Simulation summary

compound & space group & functional & remark & harmonic average of the effective mass of holes over crystal directions [m_0] \\
\hline
O₂BrF & Cc, no. 9 & PBEsol+D3 & - & 1.315 \\
YbBiO₄ (ytterbium bismuth oxide) & I4₁/amd, no. 141 & HLE17 & doubtful & 2.781 \\
Hg₃GeO₄ & P1, no. 1 & r2SCAN+rVV10 & doubtful & 1.142 \\
SnGe₂SeTe₂ & Immm, no. 71 & optB88-vdW & doubtful: the gap is so narrow that the bands may be inverted & 0.040 \\